Computed values

Task: estimate the r²SCAN+rVV10 result for ordered Cr$_{2}$Mo$_{0.5}$W$_{0.5}$S$_{2}$Se$_{4}$ (Cm, no. 8) (remark: doubtful: it includes the strain energy of another functional's geometry).
Answer: alloy formation enthalpy from the P3m1 parent compounds Cr$_{2}$MoS$_{2}$Se$_{4}$ and Cr$_{2}$WS$_{2}$Se$_{4}$ -27.70 meV/atom